First-principles data

When Sr2CuAu3Ga4 in P-4m2 is calculated with r2SCAN meta-GGA, the N(EF) including spin-orbit coupling is 0.43 per eV per atom.
When La2AuAl3 in Fmmm is calculated with r2SCAN meta-GGA, the N(EF) including spin-orbit coupling is 0.70 per eV per atom.
We ran r2SCAN meta-GGA on YHf2Pd9 in P4/mmm and found that its N(EF) including spin-orbit coupling is 0.12 per eV per atom.
We ran r2SCAN meta-GGA on Ba2RhPd3Sb4 in P-4m2 and found that its N(EF) including spin-orbit coupling is 0.56 per eV per atom.
We ran r2SCAN meta-GGA on Ca2TaNbN4 in P2/m and found that its N(EF) including spin-orbit coupling is 0.35 per eV per atom and its cohesion energy calculated with SO coupling is 6.05 eV per atom.
We ran r2SCAN meta-GGA on VNiRhIr in Pmmm and found that its N(EF) including spin-orbit coupling is 0.64 per eV per atom and its cohesion energy calculated with SO coupling is 5.59 eV per atom.
We ran r2SCAN meta-GGA on Sc6Rh5Sn in Immm and found that its N(EF) including spin-orbit coupling is 0.40 per eV per atom.
When FeRuIrGe in F-43m is calculated with r2SCAN meta-GGA, the N(EF) including spin-orbit coupling is 0.55 per eV per atom.
When TiGaSb in P4/nmm is calculated with r2SCAN meta-GGA, the N(EF) including spin-orbit coupling is 0.70 per eV per atom.
When VPt2Zn in P4/mmm is calculated with r2SCAN meta-GGA, the N(EF) including spin-orbit coupling is 0.38 per eV per atom and the cohesion energy calculated with SO coupling is 4.74 eV per atom.
We ran r2SCAN meta-GGA on Mg2In3Bi in P-1 and found that its N(EF) including spin-orbit coupling is 0.36 per eV per atom.
We ran r2SCAN meta-GGA on La5Pd5Au2 in C2/m and found that its N(EF) including spin-orbit coupling is 0.63 per eV per atom.
We ran r2SCAN meta-GGA on SrPt in Cmcm and found that its N(EF) including spin-orbit coupling is 0.14 per eV per atom.
We ran r2SCAN meta-GGA on SrAuSn in P-6m2 and found that its N(EF) including spin-orbit coupling is 0.30 per eV per atom.
We ran r2SCAN meta-GGA on AgAu4In in Cmmm and found that its N(EF) including spin-orbit coupling is 0.30 per eV per atom.
We ran r2SCAN meta-GGA on Ca6IrAu in P-31c and found that its N(EF) including spin-orbit coupling is 0.63 per eV per atom.